monoclinic Sc4Mg5In in C2/m, #12
functional: r2SCAN
avg. Bader vol. (Sc): 16.9 Å³
avg. Bader vol. (Mg): 22.8 Å³
avg. Bader vol. (In): 45.4 Å³

trigonal PdSnF6 in P-31c, #163
functional: r2SCAN
mean atomic volume: 14 Å³ per atom

trigonal MgBe2P2 in P-3m1, #164
functional: r2SCAN + spin-orbit coupling
energy separation of the spin-split valence bands: 0.00 meV
linear-in-k valence-band spin-splitting parameter: 0.00 eV Å
spin-splitting energy ΔE (CB): 0.00 meV
k-linear conduction-band spin-splitting coefficient: 0.00 eV Å

orthorhombic MgHf2In3 in Cmmm, #65
functional: r2SCAN
unscreened free-carrier plasma energy ħω_p: 4.38 eV
minimum unscreened ħω_p over polarizations: 3.89 eV
lowest plasmon energy ħω_pl: 13.34 eV
solar absorptance of an opaque sample: 45 %
visible light transmittance of a 10 nm film: 18 %
width of the photon-energy range with hyperbolic dispersion: 0.00 eV

monoclinic AgHP2O6 in C2/c, #15
functional: r2SCAN+rVV10
mean atomic volume: 12 Å³ per atom

monoclinic FeHfCl6 in C2/c, #15
functional: r2SCAN+U+rVV10
n(Fe 3d) per atom summed over filled states: 6.2
normalized first moment of the occupied Fe 3d projected density of states about the VBM: -3.49 eV
n(Hf 5d) per atom summed over filled states: 2.4
n(Cl 3p) per atom summed over filled states: 5.4
normalized first moment of the occupied Cl 3p projected density of states about the VBM: -2.65 eV

BaRh2Ga5 in Immm
functional: r2SCAN
n(Ba 5p) per atom summed over filled states: 5.9
normalized first moment of the occupied Ba 5p projected density of states about EF: -13.30 eV
n(Rh 4d) per atom summed over filled states: 8.4
normalized first moment of the occupied Rh 4d projected density of states about EF: -2.76 eV
n(Ga 4s) per atom summed over filled states: 1.2
normalized first moment of the occupied Ga 4s projected density of states about EF: -6.34 eV

Au5In2 in C2/c
functional: r2SCAN
avg. Bader vol. (Au): 19.9 Å³
avg. Bader vol. (In): 15.9 Å³